Computed values

At the HSE level, Tl3SbS3 [R3m, rhombohedral] shows a hole Fermi surface complexity factor (HSE06) of 3.8, a m_h* in the lightest direction (HSE06) of 0.57 m₀, a largest principal hole effective mass (HSE06) of 0.63 m₀, a smallest HSE06 direct gap between the top two valence bands near the band edge of 0.18 eV, an assured valence-band Fermi surface complexity factor N_v*K* from HSE06 of 3.8 and an assured HSE06 hole DOS effective mass of 1.44 m₀.
According to HSE, Be2AlCN [P6_3/mmc, hexagonal] has a hole Fermi surface complexity factor (HSE06) of 1.3, a m_h* in the lightest direction (HSE06) of 0.21 m₀, a largest principal hole effective mass (HSE06) of 0.91 m₀, a smallest HSE06 direct gap between the top two valence bands near the band edge of 0.10 eV, an assured valence-band Fermi surface complexity factor N_v*K* from HSE06 of 1.3 and an assured HSE06 hole DOS effective mass of 0.52 m₀.
According to HSE, AgCuBeGeS4 [I-4, tetragonal] has a hole Fermi surface complexity factor (HSE06) of 1.5, a m_h* in the lightest direction (HSE06) of 1.03 m₀, a largest principal hole effective mass (HSE06) of 1.38 m₀, a smallest HSE06 direct gap between the top two valence bands near the band edge of 0.12 eV, an assured valence-band Fermi surface complexity factor N_v*K* from HSE06 of 1.5 and an assured HSE06 hole DOS effective mass of 1.62 m₀.
At the HSE level, InGa3N4 [P-43m] shows a hole Fermi surface complexity factor (HSE06) of 3.7, a m_h* in the lightest direction (HSE06) of 1.18 m₀, a largest principal hole effective mass (HSE06) of 1.18 m₀, a smallest HSE06 direct gap between the top two valence bands near the band edge of 0.00 eV, an assured valence-band Fermi surface complexity factor N_v*K* from HSE06 of 3.7 and an assured HSE06 hole DOS effective mass of 2.80 m₀.
According to HSE, MgBe3Te4 [I-42m, tetragonal] has a hole Fermi surface complexity factor (HSE06) of 0.9, a m_h* in the lightest direction (HSE06) of 0.52 m₀, a largest principal hole effective mass (HSE06) of 0.56 m₀, a smallest HSE06 direct gap between the top two valence bands near the band edge of 0.04 eV, an assured valence-band Fermi surface complexity factor N_v*K* from HSE06 of 0.9 and an assured HSE06 hole DOS effective mass of 0.50 m₀.
According to HSE, BeB12N2 [R-3m, rhombohedral] has a hole Fermi surface complexity factor (HSE06) of 3.6, a m_h* in the lightest direction (HSE06) of 0.43 m₀, a largest principal hole effective mass (HSE06) of 0.60 m₀, a smallest HSE06 direct gap between the top two valence bands near the band edge of 0.87 eV, an assured valence-band Fermi surface complexity factor N_v*K* from HSE06 of 1.1 and an assured HSE06 hole DOS effective mass of 0.57 m₀.
According to HSE, Cd4Te3Se [Pmm2, orthorhombic] has a hole Fermi surface complexity factor (HSE06) of 1.0, a m_h* in the lightest direction (HSE06) of 0.28 m₀, a largest principal hole effective mass (HSE06) of 1.00 m₀, a smallest HSE06 direct gap between the top two valence bands near the band edge of 0.03 eV, an assured valence-band Fermi surface complexity factor N_v*K* from HSE06 of 1.0 and an assured HSE06 hole DOS effective mass of 0.48 m₀.
According to HSE, SrBePH [P3m1] has a hole Fermi surface complexity factor (HSE06) of 1.1, a m_h* in the lightest direction (HSE06) of 0.66 m₀, a largest principal hole effective mass (HSE06) of 0.74 m₀, a smallest HSE06 direct gap between the top two valence bands near the band edge of 0.43 eV, an assured valence-band Fermi surface complexity factor N_v*K* from HSE06 of 1.1 and an assured HSE06 hole DOS effective mass of 0.73 m₀.
At the HSE level, MgBeTe2 [I-42d, tetragonal] shows a hole Fermi surface complexity factor (HSE06) of 1.1, a m_h* in the lightest direction (HSE06) of 0.56 m₀, a largest principal hole effective mass (HSE06) of 0.65 m₀, a smallest HSE06 direct gap between the top two valence bands near the band edge of 0.02 eV, an assured valence-band Fermi surface complexity factor N_v*K* from HSE06 of 1.1 and an assured HSE06 hole DOS effective mass of 0.65 m₀.
According to HSE, CuPt-ordered GaAlAs2 has a hole Fermi surface complexity factor (HSE06) of 1.4, a m_h* in the lightest direction (HSE06) of 0.43 m₀, a largest principal hole effective mass (HSE06) of 0.58 m₀, a smallest HSE06 direct gap between the top two valence bands near the band edge of 0.02 eV, an assured valence-band Fermi surface complexity factor N_v*K* from HSE06 of 1.4 and an assured HSE06 hole DOS effective mass of 0.59 m₀.
At the HSE level, Mg2Be6Te3Se5 [P1] shows a hole Fermi surface complexity factor (HSE06) of 1.0, a m_h* in the lightest direction (HSE06) of 0.42 m₀, a largest principal hole effective mass (HSE06) of 1.27 m₀, a smallest HSE06 direct gap between the top two valence bands near the band edge of 0.13 eV, an assured valence-band Fermi surface complexity factor N_v*K* from HSE06 of 1.0 and an assured HSE06 hole DOS effective mass of 0.57 m₀.
According to HSE, AgZnBeAlTe4 [I-4] has a hole Fermi surface complexity factor (HSE06) of 1.1, a m_h* in the lightest direction (HSE06) of 0.53 m₀, a largest principal hole effective mass (HSE06) of 0.54 m₀, a smallest HSE06 direct gap between the top two valence bands near the band edge of 0.03 eV, an assured valence-band Fermi surface complexity factor N_v*K* from HSE06 of 1.1 and an assured HSE06 hole DOS effective mass of 0.57 m₀.